1. low-density a-InGaZnO4 (ρ = 4.75 g/cm³), O atom (bonded to 2 In and 1 Zn; to 3 In and 1 Zn without the defect; 3.05 Å from the defect) at interstitial H (charge -1; as a hydroxyl; nearest metals Ga at 2.4 Å, In at 2.5 Å, In at 2.6 Å, In at 2.8 Å and Ga at 3.0 Å): LAK on r²SCAN geometries (remark: such values missed their lab check; a learned potential made the glass; it may ionize in a larger cell; metals trap two of the electrons, and in HSE06 such forms are almost never as stable as charge +1) nuclear quadrupole coupling constant C_Q of ¹⁷O 4.06 MHz